Calculated properties

r2SCAN predicts that N on O's site in Si2N2O (Cmc21) (in its lowest form at each charge) (remark: the supercell may bias an open shell's anisotropy; not checked against measurements) has a lowest diagonal component of the elastic dipole tensor in its principal axes, for charge state +1 and a Fermi level at the valence band edge (positive if it swells the crystal) of -0.2 eV, an intermediate principal component of the defect elastic dipole in charge state +1, Fermi energy at the valence-band maximum, positive for a defect that expands the host of 1.1 eV and a largest principal elastic dipole component, q = +1, Fermi level referenced to and set at the VBM (positive sign for lattice dilation) of 2.1 eV.
ωB97X-D3(BJ) gives gaseous WCl5(NHMe)⁺ (doublet, cation of: pentachloro(methylamido)tungsten) (remark: the ion is at best metastable) a W partial atomic charge (Hirshfeld) of 0.62 e, a min. signed Hirshfeld charge on one Cl atom of -0.01 e, a highest Hirshfeld charge on any Cl atom of 0.07 e, a Hirshfeld charge on the methylamido ligand of 0.34 e, a net Hirshfeld spin population at the W site of -0.01 and a lowest integrated spin density on a single Cl atom (Hirshfeld partitioning) of -0.02.
transition-state theory on optB88-vdW//r2SCAN+rVV10 (no better than guessing on published processes) predicts that the initial uptake of bis(cyclopentadienyl)ruthenium after the inhibitor trimethoxy(propyl)silane (100 Pa; a full layer wherever it stays) on clean Ru(0001) vs. SiOCH modelled as methylated a-SiO$_{2}$ with 2.8 Si-CH$_{3}$/nm² and 1.4 OH/nm² (precursor at 10 Pa) (remark: r2SCAN+rVV10 missed its lab check on sticking probabilities; first steps on ideal surfaces, not a film's selectivity; one patch of a glass that a learned potential made; the slab may have a lower form; this approach missed its lab check on selectivity; uptake on Ru(0001) may be too high; uptake on SiOCH may be too low) has a log10 of the ratio of the uptake rate on Ru(0001) to that on SiOCH at 150 °C of 10.9, a log10 of the ratio of the uptake rate on Ru(0001) to that on SiOCH at 250 °C of 7.9 and a log10 of the ratio of the uptake rate on Ru(0001) to that on SiOCH at 350 °C of 6.0.
RPBE on rescaled rev-vdW-DF2 geometries predicts that W substituting for one Mo atom at a depth of 1.7 Å in Si-terminated hexagonal MoSi$_{2}$(10$\bar{1}$1) (remark: the same calculation in rev-vdW-DF2 missed its lab check on pure metals) has a substitution energy of W for Mo relative to bulk W and bulk Mo of 0.49 eV and a segregation energy relative to the equivalent site 4.6 Å below the surface (negative if this site is favored) of -0.01 eV.
r2SCAN+rVV10 predicts that polar orthorhombic ZrO$_{2}$ (space group 29) with cation-site Sr at 3.12% and compensating O vacancies on 1.56% of the O sublattice ((001) film at +3% biaxial strain, one quasi-random Zr31SrO63 cell, single domain, axis 1 the long one and 3 along the polarization as counted from fluorite) (remark: not checked against measurements) has an elastic tensor component C$_{44}$ of 73 GPa, an elastic tensor component C$_{55}$ of 41 GPa and an elastic tensor component C$_{66}$ of 76 GPa.
LDA on r2SCAN+rVV10 geometries gives (0001)-oriented wurtzite-type Al$_{0.75}$Sc$_{0.25}$N between Co(0001) electrodes at zero bias (8 cation planes thick, ordered alloy with zigzag chains of the rarer cation, hcp Co strained to fit the film, abrupt single-domain model) (remark: not checked against measurements; an electrode reconstructed) an electric field in the film perpendicular to the interfaces (positive in the polarisation direction) of 1.4 MV/cm.
rev-vdW-DF2//r2SCAN+rVV10 gives diamond(100) slab with H surface coverage of 4.0 atoms per square nanometre, built from the bare (2×1) surface with symmetric dimers (1.01 nm² cell) (remark: r2SCAN+rVV10 missed its lab check on level shifts; r2SCAN+rVV10's magnetism here may be an artefact) a surface-modification-induced change in vacuum level relative to the electrostatic potential at the slab center of -0.77 eV.
detailed balance with unit sticking on rev-vdW-DF2 gives HCHO(ads) on NiSi$_{2}$(111) with Si termination (remark: this method missed its lab check on binding energies) a log10(k$_{des}$/s⁻¹) at 200 °C of 2.5, a log10(k$_{des}$/s⁻¹) at 300 °C of 5.0 and a log10(k$_{des}$/s⁻¹) at 400 °C of 6.7.
PBEsol predicts that a complex of platinum substituting for cobalt and a cobalt monovacancy in CaF2-type cobalt disilicide (in the lowest form on its migration path) (remark: a rival form or path lies close; not checked against measurements) has a lowest principal elastic dipole moment (positive sign: defect expands the lattice) of 4.5 eV, a median of the three elastic dipole tensor eigenvalues (positive when the crystal tends to expand) of 5.2 eV and a highest principal component of the elastic dipole tensor, P$_{max}$ (positive for expansion of the host) of 5.4 eV.
PBE0-D3(BJ) gives gaseous [BHMe2]2 a d_B-H (central atom-ligand bond) of 1.327 Å, a d_B-C (central atom-ligand bond) of 1.582 Å, an IAO charge on the central B of 0.10 e, a QTAIM atomic charge q(B) at the central atom of 1.90 e and an interatomic distance between the two central atoms of 1.806 Å.
B2GP-PLYP-D3(BJ)//ωB97X-D3(BJ) predicts that the loss of O⁻ from MoO(OH) on gas-phase electron attachment to leave neutral Mo(OH) (remark: not checked against measurements) has a reaction threshold energy from thermochemistry at 0 K of 5.47 eV.
HISS gives interstitial hydrogen in amorphous indium gallium zinc oxide (In:Ga:Zn = 2:1:2) (mean over sites) (remark: a learned potential made the glass; not checked against measurements) a lowest single-step proton hopping barrier between O atoms, charge state +1 of 0.91 eV.